ordered In0.25Ga0.25Al0.5P (P3m1, trigonal), P3m1 order with 10% unlike pairs | PBEsol | energy measured from that of the P3m1 ordering with an unlike-pair fraction of 40%: -0.620 meV/atom